Calculations on Cu2SrSe4 (I41/a) (+2.4% biaxial strain in the (001) plane) with DFT (PBEsol) yield a volume per atom of 24.4 A^3/atom.